Computed values

With r²SCAN, we obtain for TlAcSe2 (I4_1/amd) (remark: without LO-TO splitting) a maximum zone-center phonon frequency (no LO-TO splitting) of 131 cm⁻¹.
With r2SCAN+rVV10, we obtain for Sr2Mg7As6 (R-3) a magnetic moment of 0.00 μB/atom.
Calculations on cubic double perovskite Ba2MgWO6 with HSE yield a ΔEf of -2.79 eV/atom.
Calculations on RbNaPdP2 (Cmcm) with r²SCAN yield an atomic volume of 23.9 Å^3/atom.
With r2SCAN+rVV10, we obtain for Zr5NiIn2 (I4/mcm) a ΔEf of -0.34 eV/atom.
With r²SCAN, we obtain for lead-tin yellow type I (Pb2SnO4) (P4_2/mbc) a maximum zone-center phonon frequency without the nonanalytic correction of 615 cm⁻¹, a position of the strongest Raman peak between 120 and 400 cm⁻¹ of 129 cm⁻¹, a differential Raman cross-section per unit volume of the most intense peak between 120 and 400 cm⁻¹ of 646.0 10⁻⁹ per cm and steradian, a total Raman scattering efficiency in the 120–400 cm⁻¹ range (excluding LO modes) of 967.0 10⁻⁹ per cm and steradian and a Raman area ratio A_peak/A_total (strongest peak within 120–400 cm⁻¹ over full spectrum) of 49 %.
With r2SCAN+rVV10, we obtain for RbLiS (P4/nmm) a calculated density of 2.99 g/cm^3, an E_compound − E_competing phases of -42 meV per atom and an atomization energy per atom of 3.25 eV/atom.
Calculations on BiThTe (I4/mmm) with GGA-PBEsol yield a ΔEf of -0.91 eV/atom.